Simulation summary

1T-platinum disulphide | r²SCAN+D3(BJ) | stiffness matrix element C33: 25.52 GPa | stiffness matrix element C44: 26.79 GPa | polycrystalline Poisson's ratio ν (Hill average): 0.211